DFT results

At the r²SCAN level, Hf7Co2As2 [Imm2] shows a resistivity times mean free path along worst axis of 89.0 ×10⁻¹⁶ Ω m².
At the r²SCAN level, DyFe6Ga6 [Immm] shows a resistivity times mean free path along worst axis of 28.3 ×10⁻¹⁶ Ω m² and a spin polarisation of current of 66 %.